DFT results

Within r²SCAN, an interfacial N dangling bond backed by two Ga and one Al, with H added, in Si3N4 on the polar faces of Al0.25Ga0.75N (in the Al0.25Ga0.75N, 1.1 Å away from interface 2 with Si3N4, nitrogen face (000-1)) (remark: one site in one model; a lower structure may be missing; not checked against measurements) is found to have an energy change upon passivation, with atoms supplied by or released as H2 molecules and the Fermi energy at the center of the Al0.25Ga0.75N bandgap (negative when exothermic) of -2.04 eV.
a Si dangling bond (backed by two Si and one O) with added H near the interface of Al-doped HfO2/SiO2 on Si(001) (interface 4 (lower Si(001) face in contact with SiO2), 0.5 Å into the Si) was studied in HSE (remark: one site in one model; a lower structure may be missing; this method missed its lab check), where its energy of passivation with H2 molecules as the source or sink of atoms (EF midway between the Si VBM and CBM, negative if exothermic) equals -1.38 eV.
Within HISS, C on O's site with added H near the interface of amorphous HfO2 on amorphous InGaZnO4 (0.9 Å into the amorphous InGaZnO4 from interface 1) (remark: one site in one model; includes a wider rearrangement of the stack; its depth differs with its charge; the passivant doesn't stay bonded at the defect; not checked against measurements) is found to have an E_reaction (passivation, H2 reservoir) at EF = E_midgap of amorphous InGaZnO4, negative for exothermic of -1.78 eV.
a complex of hydrogen with silicon-site carbon close to where Si3N4 meets (001)-oriented Si (Si side of interface 1, d = 3.8 Å) was studied in HSE (remark: one site in one model; not checked against measurements), where its energy of passivation with H2 molecules as the source or sink of atoms (EF midway between the Si VBM and CBM, negative if exothermic) equals -0.54 eV.
Within HISS, an O vacancy decorated with 2 H atoms in the interfacial region of amorphous Al2O3 on monolayer WSe2 (1.7 Å from interface 1 on the amorphous Al2O3 side) (remark: one site in one model; includes a wider rearrangement of the stack; not checked against measurements) is found to have a passivation reaction energy (negative if exothermic) exchanging atoms with H2 molecules at a Fermi level at mid-gap of monolayer WSe2 of -0.38 eV.
Within r²SCAN, a Ge dangling bond (backed by two Si and one Ge) with added H near the interface of SiO2 on relaxed Si0.5Ge0.5(001) (0.6 Å into the Si0.5Ge0.5 from interface 2) (remark: one site in one model; a lower structure may be missing; the same calculation in HSE06 missed its lab check) is found to have an energy change upon passivation, with atoms supplied by or released as H2 molecules and the Fermi energy at the center of the Si0.5Ge0.5 bandgap (negative when exothermic) of -0.82 eV.
Within HSE, a near-interface V_O–H complex for Hf0.5Zr0.5O2/SiO2 on Si(001) (0.1 Å into the amorphous SiO2 from interface 2, the first interface of SiO2 with Hf0.5Zr0.5O2) (remark: one site in one model; not checked against measurements) is found to have an energy of passivation with H2 molecules as the source or sink of atoms (EF midway between the Si VBM and CBM, negative if exothermic) of -0.91 eV.
Within HSE, an O vacancy with added H near the interface of amorphous Hf0.5Zr0.5O2 on amorphous SiO2 (1.2 Å into the amorphous Hf0.5Zr0.5O2 from interface 1) (remark: one site in one model; a nearby site is lower; a lower state of another sort isn't counted; a lower structure may be missing; the passivant doesn't stay bonded at the defect; includes a wider rearrangement of the stack; not checked against measurements) is found to have an E_reaction (passivation, H2 reservoir) at EF = E_midgap of amorphous Hf0.5Zr0.5O2, negative for exothermic of -0.91 eV.
an O vacancy with added 2 H near the interface of amorphous HfO2 on amorphous SiO2 (1.5 Å into the amorphous SiO2 from interface 1) was studied in HISS (remark: one site in one model; not checked against measurements), where its E_reaction (passivation, H2 reservoir) at EF = E_midgap of amorphous HfO2, negative for exothermic equals -0.72 eV.
Within HSE, a V_O–H complex near the interface of Al2O3 with As-terminated In0.5Ga0.5As(001) (interface 1 (upper In0.5Ga0.5As(001), As-terminated, against Al2O3) + 2.8 Å into a-Al2O3) (remark: one site in one model; not checked against measurements) is found to have an energy change upon passivation, with atoms supplied by or released as H2 molecules and the Fermi energy at the center of the In0.5Ga0.5As bandgap (negative when exothermic) of -0.23 eV.
a C vacancy with added H near the interface of nitrided SiO2 on the polar faces of 4H-SiC (3.8 Å from interface 1 into the 4H-SiC, Si-face (0001) 4H-SiC in contact with nitrided SiO2) was studied in HSE (remark: one site in one model; not checked against measurements), where its passivation reaction energy Er w.r.t. H2 molecules, with the Fermi energy at the centre of the 4H-SiC band gap (negative values exothermic) equals -0.29 eV.
Within HSE, N on O's site with added H near the interface of amorphous SiO2 on β-Ga2O3(-201) (3.1 Å into the β-Ga2O3 from interface 1) (remark: one site in one model; not checked against measurements) is found to have a passivation reaction energy (negative if exothermic) exchanging atoms with H2 molecules (Fermi level at mid-gap of β-Ga2O3) of -1.62 eV.